Computed values

r2SCAN-D4//ωB97X-D3(BJ) predicts that the gas-phase ion-pair dissociation e⁻ + HfF4 → HfF3⁺ + F⁻ + e⁻ (remark: not checked against measurements) has a thermodynamic threshold energy at 0 K of 11.66 eV.
PBE0-D3(BJ)//ωB97X-D3(BJ) predicts that the gas-phase ion-pair dissociation e⁻ + BiI2 → BiI⁺ + I⁻ + e⁻ (remark: not checked against measurements) has a thermodynamic threshold energy at 0 K of 6.65 eV.
B2GP-PLYP-D3(BJ)//ωB97X-D3(BJ) gives SH⁻ formation from gaseous Mg(SH)2 by electron-induced ion-pair dissociation, leaving Mg(SH)⁺ (remark: not checked against measurements) a thermodynamic threshold energy at 0 K of 8.59 eV.
PBE0-D3(BJ)//ωB97X-D3(BJ) gives electron ionization of gaseous InH3(CO) with neutral loss of InH3 to leave CO⁺ and 2 free electrons (remark: not checked against measurements) a thermodynamic threshold energy at 0 K of 14.23 eV.
B2GP-PLYP-D3(BJ)//ωB97X-D3(BJ) gives the gas-phase dissociative electron attachment e⁻ + NHBr → NH⁻ + Br (remark: not checked against measurements) a thermodynamic threshold energy at 0 K of 1.79 eV.
r2SCAN-D4//ωB97X-D3(BJ) gives the gas-phase dissociative electron attachment e⁻ + CH2(SiH3)2 → SiH3CHSiH3 + H⁻ (parent molecule: 1,3-disilapropane) (remark: not checked against measurements) a thermodynamic threshold energy at 0 K of 3.31 eV.
PBE0-D3(BJ)//ωB97X-D3(BJ) predicts that the gas-phase ion-pair formation e⁻ + SnH3(NH2) → SnH2(NH2)⁺ + H⁻ + e⁻ (remark: not checked against measurements) has a thermodynamic threshold energy at 0 K of 9.31 eV.
PBE0-D3(BJ)//ωB97X-D3(BJ) predicts that the gas-phase dissociative ionization e⁻ + GeF4(NHMe2) → GeF3(NHMe2)⁺ + F + 2 e⁻ (remark: not checked against measurements) has a thermodynamic threshold energy at 0 K of 11.64 eV.
CCSD(T)//ωB97X-D3(BJ) predicts that the gas-phase dissociative ionization e⁻ + EtC≡CEt → CH3CH2CCCH2 + CH3⁺ + 2 e⁻ (parent molecule: 3-hexyne) has a thermodynamic threshold energy at 0 K of 13.10 eV.
B2GP-PLYP-D3(BJ)//ωB97X-D3(BJ) predicts that electron ionization of gaseous CoH(CO)4 with neutral loss of CoH(CO)3 to leave CO⁺ and 2 free electrons (remark: not checked against measurements) has a thermodynamic threshold energy at 0 K of 16.27 eV.
B2GP-PLYP-D3(BJ)//ωB97X-D3(BJ) gives the gas-phase dissociative electron attachment e⁻ + BClI → BI⁻ + Cl (remark: not checked against measurements) a thermodynamic threshold energy at 0 K of 3.20 eV.
B2GP-PLYP-D3(BJ)//ωB97X-D3(BJ) predicts that the gas-phase dissociative ionization e⁻ + RuHCl2 → RuHCl⁺ + Cl + 2 e⁻ (remark: not checked against measurements) has a thermodynamic threshold energy at 0 K of 12.28 eV.